We ran DFT (PBEsol) on Mg4SSe2Te (P-4m2) (+0.8% uniaxial strain along [110]) and found that its static dielectric constant is 8. When MgSe (R3m) (+2% uniaxial strain along [1-100]) is calculated with DFT (PBEsol), the static dielectric constant is 7. When CdCa2O3 (P-3m1) (on the lattice of Ca2MgO3) is calculated with DFT (PBEsol), the static dielectric constant is 13. We ran DFT (PBEsol) on Zn5MgS4Se2 (P3m1) (-2% biaxial strain in the (0001) plane) and found that its static dielectric constant is 9.